Calculated properties

## MoTiSi2 (space group R-3m, rhombohedral)
DFT (LDA) results
DOS near EF (about ±0.2 eV): 0.607 states/eV per atom
average electron speed at the Fermi level: 3.532 10⁵ m/s